r²SCAN run on BeTe (F-43m), shifted antiphase boundary on (110), after sliding sideways from the ideal structure (remark: not checked against measurements) finished: planar fault energy = 551 mJ/m²
r²SCAN run on intrinsic stacking fault on (111) in a random diamond-cubic Si0.75Ge0.25 alloy, without segregation (remark: this method missed its lab check) finished: specific fault energy = 57.6 mJ/m²
HSE06 on r²SCAN geometries run on ZnO (#186), intrinsic I1 fault on the (0001) plane, with 2×10²⁰ free holes per cm³ (remark: not checked against measurements) finished: planar fault energy = 40.9 mJ/m²
LDA on r²SCAN geometries run on Ni3Si (#221), antiphase domain boundary on (111), with a shift of 1/2[1-10] (remark: the same calculation in r2SCAN missed its lab check) finished: planar fault energy = 575 mJ/m²
HSE06 on r²SCAN geometries run on AlP (#216), extrinsic stacking fault (ESF) on (111) (remark: not checked against measurements) finished: planar fault energy = 15.9 mJ/m²
r²SCAN run on Y (#194), (10-11) coherent twin boundary (remark: not checked against measurements) finished: planar fault energy = 58.2 mJ/m²
PBEsol on r²SCAN geometries run on RhAl (#221), antiphase domain boundary on (110), with a shift of 1/2[1-11], after sliding sideways from the ideal structure (remark: the same calculation in r2SCAN missed its lab check) finished: planar fault energy = 691 mJ/m²
r²SCAN run on SiC (#216), (111) lamella of four hexagonal-stacked layers, both faces together (remark: not checked against measurements) finished: planar fault energy = 52.7 mJ/m², unrelaxed fault energy = 56.7 mJ/m²
r²SCAN run on the intrinsic stacking fault on (111) in a random diamond-cubic Si0.917Sn0.083 alloy, without segregation (remark: this method missed its lab check) finished: specific fault energy = 48.2 mJ/m²
r²SCAN run on InN (P63mc), I1 stacking fault on (0001), with 10×10²⁰ free holes per cm³ (remark: not checked against measurements) finished: planar fault energy = 41.1 mJ/m²
r²SCAN with an RPA correction run on InP (#216), (111) coherent twin boundary, a rotation twin (remark: not checked against measurements) finished: planar fault energy = 8.0 mJ/m²
LDA on r²SCAN geometries run on ZnSe (#216), three-layer twin on (111), both faces together (remark: not checked against measurements) finished: planar fault energy = 22.0 mJ/m²
PBEsol on r²SCAN geometries run on GaAs (#216), (111) coherent twin boundary, a rotation twin, under 3% tensile strain along the plane's normal, counting the work against that constant stress (remark: not checked against measurements) finished: planar fault energy = 17.8 mJ/m²
PBEsol on r²SCAN geometries run on the I2 stacking fault on (0001) in a random hcp Ru0.75Re0.25 alloy, without segregation (remark: the same calculation in r2SCAN missed its lab check) finished: specific fault energy = 630 mJ/m²
LDA on r²SCAN geometries run on Ge (#194), four-layer ABC-stacked (cubic) inclusion on (0001), both faces together (remark: not checked against measurements) finished: planar fault energy = -156 mJ/m²
PBEsol on r²SCAN geometries run on ZnS (#216), (111) coherent twin boundary, a rotation twin, under 3% tensile strain along the plane's normal, counting the work against that constant stress (remark: not checked against measurements) finished: planar fault energy = 3.2 mJ/m²